Calculated properties

| Compound | Symmetry | System | Functional | Result |
|---|---|---|---|---|
| orthorhombic BaSrMgSbAs | #36 | temp. 300 K | r2SCAN+rVV10 | κ_ph ∥ a 2.7 W m-1 K-1; LTC along the b-axis 1.4 W m-1 K-1; c-axis lattice thermal conductivity 2.2 W m-1 K-1 |
| alpha-zirconium fluoride | - | - | r²SCAN | isochoric specific heat capacity (298 K) 0.612 J g⁻¹ K⁻¹ |
| pyrochlore Mn₂Sc₂O₇ | - | - | HSE | ε_inf 6.28; refraction index 2.51; optical birefringence 0.000; sub-bandgap reflectance 0.185; α_e 16.8 Å³ per formula unit |
| PrCdSbO | P4/nmm | - | r²SCAN | O rms displacement ⟨u²⟩^(1/2) per Cartesian component at 0 K 5.8 pm; O rms displacement ⟨u²⟩^(1/2) per Cartesian component at room temperature 9.2 pm; Cd rms displacement ⟨u²⟩^(1/2) per Cartesian component at 0 K 4.5 pm; Cd rms displacement ⟨u²⟩^(1/2) per Cartesian component at room temperature 12.4 pm; Sb rms displacement ⟨u²⟩^(1/2) per Cartesian component at 0 K 4.1 pm; Sb rms displacement ⟨u²⟩^(1/2) per Cartesian component at room temperature 10.9 pm |